Calculated properties

PBEsol predicts that a (100) slab of ZrHfN in Pmn2₁ (4.9 Å slab) has a nearest-neighbor distance averaged over all atoms of 2.105 Å, a vertical distance between the film's topmost and bottommost nuclei of 3.115 Å and a shortest nearest-neighbor distance of 2.047 Å.
PBEsol predicts that the (001) surface of Ru2Si in Pnma (14.8 Å film) has a nearest-neighbor distance averaged over all atoms of 2.422 Å, a vertical distance between the film's topmost and bottommost nuclei of 13.28 Å and a shortest nearest-neighbor distance of 2.330 Å.
PBE gives the (11-20) surface of Sc3AlN4 in R-3m (4.7 Å film) a nearest-neighbor distance averaged over all atoms of 2.066 Å, a vertical distance between the film's topmost and bottommost nuclei of 3.110 Å and a shortest nearest-neighbor distance of 1.898 Å.
r2SCAN gives a (110) slab of TiHfGe₂Si₂ in F222 (6.4 Å slab) a nearest-neighbor distance averaged over all atoms of 2.505 Å, a vertical distance between the film's topmost and bottommost nuclei of 6.125 Å and a shortest nearest-neighbor distance of 2.422 Å.